{"compound": "K2CuVSe4(100) surface", "space_group": "Fddd, no. 70", "system": "d_slab = 4.2 Å", "method": "HISS", "calculated band gap [eV]": 1.77}